Computed values

We ran r2SCAN, with PBEsol+U's ε∞ on Ba2CrNbO6 (P63/mmc) and found that its highest zone-centre phonon wavenumber with the longitudinal-optical (LO) correction is 799 1/cm.
We ran r2SCAN, with HSE06's ε∞ on Nd3FeO6 (Cmc21) and found that its highest zone-centre phonon wavenumber with the longitudinal-optical (LO) correction is 655 1/cm.
We ran r2SCAN, with HSE06's ε∞ on Ac3CoO6 (Cmc21) and found that its highest zone-centre phonon wavenumber with the longitudinal-optical (LO) correction is 645 1/cm.
When MnZr15O32 (P1) is calculated with r2SCAN, with HSE06's ε∞, the highest zone-centre phonon wavenumber with the longitudinal-optical (LO) correction is 796 1/cm.
We ran r2SCAN+rVV10 on ZrW2O8 (P-3m1) and found that its highest zone-centre phonon wavenumber with the longitudinal-optical (LO) correction is 1048 1/cm and its total (electronic + ionic) dielectric constant normal to the layers is 6.22.
When Ba2CrTaO6 (P63/mmc) is calculated with r2SCAN, with PBEsol+U's ε∞, the highest zone-centre phonon wavenumber with the longitudinal-optical (LO) correction is 833 1/cm.
We ran r2SCAN, with HSE06's ε∞ on Ca24Ru5VO36 (P-3) and found that its highest zone-centre phonon wavenumber with the longitudinal-optical (LO) correction is 668 1/cm.
When Mg3NiO4 (Pm-3m) is calculated with r2SCAN+U, with HSE06's ε∞, the highest zone-centre phonon wavenumber with the longitudinal-optical (LO) correction is 681 1/cm.